When Hf$_4$S$_5$Te$_3$ in P3m1, No. 156 (keeping the Ti$_4$S$_5$Te$_3$ lattice) is calculated with DFT (LDA), the electronic density of states near the Fermi level (within about 0.4 eV) is 0.318 states/eV per atom.
We ran rev-vdW-DF2 on Re4S4Te3Se in R3m (+1% biaxial strain in the (0001) plane) and found that its electronic density of states near the Fermi level (within about 0.4 eV) is 0.111 states/eV per atom, its energy difference ΔE with respect to the unstrained lattice is 2.263 meV/atom and its mean biaxial stress (tension positive) is 1.684 GPa.